| compound | case | functional | remark | core-level C 1s binding-energy shift (relative to C bonded to 2 C and Si in gaseous SiPh(OMe)3) [eV] |
|---|---|---|---|---|
| SiO2(101) (α-cristobalite, OSiMe3: 2.4 nm⁻², OH: 2.4 nm⁻²) | C atom (in a molecule with no bond to the surface; bonded to 2 C and Si) of intact adsorbed SiPh(OMe)3, surface coverage 0.61 nm⁻² | HSE06 ΔSCF on r2SCAN+rVV10 geometries | not checked against measurements; one of several forms of this termination | -0.23 |